DFT results

We ran r²SCAN+rVV10 on Tl2Ho5In(AsO4)8 (space group Pmm2) and found that its electron effective mass is 0.45 electron masses. When the (111) surface of TaZnGaAl (space group Pmmm) is calculated with r²SCAN, the surface energy is 0.92 J/m². When As₄CsLa₂Ni₄O₂ (space group I4/mmm, no. 139) is calculated with a learned potential, on slabs that it relaxed and DFT didn't, the mean surface energy of the equilibrium shape, from slabs that a learned potential relaxed and DFT didn't is 0.70 J/m², the share of the equilibrium shape on its main form of face, from slabs that a learned potential relaxed and DFT didn't is 36 %, the flatness of the equilibrium shape, from slabs that a learned potential relaxed and DFT didn't is 2.16, the elongation of the equilibrium shape, from slabs that a learned potential relaxed and DFT didn't is 1 and the sphericity of the equilibrium shape, from slabs that a learned potential relaxed and DFT didn't is 0.84. When interstitial He in KHf4Ta2N9 (space group C2/m) is calculated with r²SCAN, the binding energy of one added He atom is -0.04 eV and the volume that one added He atom takes up is 1.9 Å³. We ran r²SCAN on AlMg₂O₁₂Si₂Y₃ garnet (space group I4₁/acd, no. 142) and found that its volume is 11.1 Å³ per atom. We ran r²SCAN+rVV10 on Ba2Cu (space group P-3m1) and found that its formation energy is 0.10 eV per atom. When AcNiO₃ (space group Pm-3m, no. 221) is calculated with r²SCAN, the magnetic moment is 0.20 μB per atom. When MgSiO3 (space group P-1) is calculated with HSE06, the computed least direct gap is 6.37 eV. In the lab, MgSiO3 (enstatite, Pbca) shows a band gap of 8.8 eV (300 K, normal-incidence specular reflectance). When C₃₆W₃₅ (space group Cm, no. 8) is calculated with r²SCAN, the formation energy is -0.05 eV per atom. We ran HSE06 on Ga₂Mn₂Se₅ (space group P-3m1, no. 164) and found that its computed band gap is 0.73 eV. When AlCdSbTe (space group Pmn2₁, no. 31) is calculated with r²SCAN+rVV10, the formation energy is -0.37 eV per atom. When CoGeO₆Te (space group P-42₁m, no. 113) is calculated with r²SCAN+U, the density is 6.24 g/cm³. When OSc₂ (space group P4₂/mnm, no. 136) (face: (0 0 1)) is calculated with r²SCAN, with faces that a learned potential relaxed and DFT didn't, the formation energy of a 5 nm particle, from slabs that a learned potential relaxed and DFT didn't is -1.918 eV per atom. When Al₆F₂₇RbSi₂ (space group C2, no. 5) is calculated with r²SCAN, the magnetic moment is 0.00 μB per atom. When Be₂MgO₄Zn (space group Pc, no. 7) is calculated with r²SCAN, the formation energy is -2.58 eV per atom. We ran r²SCAN+rVV10 on CuMgTeSe3O10 (space group P1) and found that its volume is 13.6 Å³ per atom. We ran PBEsol on MgZrRh2 (space group Fm-3m) and found that its density is 8.42 g/cm³, its energy above competing phases is -56 meV/atom and its states at Fermi level is 0.26 per eV per atom. We ran r²SCAN on Be₄CdSe₈Zn₃ (space group P-42m, no. 111) and found that its magnetic moment is 0.00 μB per atom. We ran r²SCAN on the (331) surface of Zr2CoRu (space group Fm-3m) and found that its work function is 3.74 eV. We ran r²SCANh on NaBa4SiS4 (space group I-4) and found that its magnetic moment is 0.00 μB per atom. When Mn₄NiTe₂ (space group I4/mcm, no. 140) is calculated with r²SCAN, the volume is 19.4 Å³ per atom. When MnSi (space group P4/mmm, no. 123) is calculated with r²SCAN, the largest atomic moment is 1.71 μB, the magnetisation is 0.00 T, the size of the spin polarisation at Fermi level is 0.00 % and the lead of parallel spins over the best other order is -66 meV per magnetic atom. Measurements on MnSi (B20, P213) find an ordered moment of 0.4 μB (for Mn, approximate, helical ordered state). Measurements on MnSi (P213) find a saturation magnetisation of 0.188 T (field-induced saturation, low temperature). When Na2PbS2 (space group P-3) is calculated with HSE06, the computed band gap is 2.42 eV. We ran r²SCAN on Ge₂MnVZr₂ (space group P-4m2, no. 115) and found that its volume is 17.2 Å³ per atom.